Computed values

[LAK on r2SCAN geometries] InGaZnO4 (amorphous), Ga atom (bonded to 4 O; 3.47 Å from the defect) at an O vacancy holding two H (charge 0; as two H on metals; the missing O was bonded to 3 In and 1 Ga; nearest metals Ga at 1.7 Å, In at 2.1 Å, In at 2.3 Å, In at 2.6 Å and Zn at 3.4 Å) (remark: such values missed their lab check; a learned potential made the glass): quadrupole coupling C_Q of ⁷¹Ga = 25.8 MHz